Calculated properties

| Compound | Case | Method | Maximum restoring force on the W atom [eV/Å] | W rise at F_max [angstrom] | Exit angle relative to the surface normal as the tungsten breaks free [degrees] | Lateral kinetic energy of the W atom as it clears the surface [eV] | Kinetic energy of the substrate when W clears the surface [eV] | Maximum slab-atom displacement d_max as the W clears the surface [angstrom] |
|---|---|---|---|---|---|---|---|---|
| initially bare W(110), then modified (added H: 7.1 per nm²) | recoil ejection of W from the surface, kick along the outward normal to the W atom, which has 10 W-W and 3 W-H bonds to the surface and lies 1.07 Å below the highest atom, 0.85 nm² cell at 0 K, one trajectory after a recoil of 11.34 eV | r2SCAN molecular dynamics | 3.99 | 1.84 | 24 | 0.13 | 0.44 | 0.42 |